{"compound": "Ba2CaMgN8", "space_group": "C2", "method": "DFT-PBEsol", "S-wave velocity of the polycrystalline material [km/s]": 1.895, "θD^el [K]": 254.4}
{"compound": "GeLa4Pt2Si5", "space_group": "Fmm2", "method": "DFT-r2SCAN", "D_calc [g/cm^3]": 7.211, "average nearest-neighbor distance ⟨dNN⟩ [Å]": 2.673, "unit-cell edge length a [Å]": 8.466, "lattice parameter b [Å]": 8.758, "lattice constant c [Å]": 14.40, "average distance between Ge and its 3 nearest neighbours [Å]": 2.488}
{"compound": "Pb3S4Sn", "space_group": "C2/m", "system": "ε_biax = -1.5% in the (001) plane", "method": "DFT-r2SCAN", "remark": "doubtful: the smearing may have much effect on the result", "softest optical mode frequency at q = 0 (negative if unstable) [cm⁻¹]": -44.98}
{"compound": "B2CSe", "space_group": "I-42d", "method": "DFT-r2SCAN", "C13 [GPa]": 100.2, "C33 [GPa]": 422.3, "C44 [GPa]": 214.6, "Poisson's ratio (Voigt–Reuss–Hill average)": 0.137, "longitudinal acoustic velocity (polycrystalline average) [km/s]": 9.751, "S-wave velocity of the polycrystalline material [km/s]": 6.326}